amorphous Ga2O3, Ga atom (bonded to 5 O and 1 H; to 5 O without the defect; 2.02 Å from the defect) at interstitial H (charge -1; as H on metal; nearest metals Ga at 1.6 Å, Ga at 2.0 Å, Ga at 2.7 Å, Ga at 2.9 Å and Ga at 2.9 Å) | r2SCAN meta-GGA (remark: not checked against measurements; a learned potential made the glass; usually not the lowest form at this charge; without the cell's charged background, about 0.2 eV higher per unit of positive charge; with the core hole its sign may differ) | initial-state Ga 1s binding-energy shift (relative to its element's mean in the defect-free film) -0.23 eV | initial-state Ga 1s binding-energy shift (relative to the same atom without the defect) -0.35 eV